Computed values

At the r2SCAN level, Se_N at the perfect basal screw dislocation in GaN (gallium(III) nitride) (P63mc, hexagonal) (Burgers vector 1/3⟨11-20⟩, line along ⟨11-20⟩, core structure: shuffle set, in the middle of a six-membered ring, one defect per 12.7 Å of line) shows a d_min(Se–X) in bulk, X = any neighboring atom, charge state +1 of 2.32 Å and a net charge on the selenium atom from Löwdin population analysis, for the bulk defect with total charge +1 of 0.02 e.